Formula  Symmetry  Case  Functional  Remark  Highest zone-center phonon frequency [cm⁻¹]
ZnCd$_{3}$SSe$_{2}$Te  Cm  -  DFT-PBEsol  without LO-TO splitting  266
Ca$_{4}$AsP$_{11}$  P1  under biaxial strain of +2% in the (100) plane, other dimensions fixed  DFT-PBEsol  without LO-TO splitting  448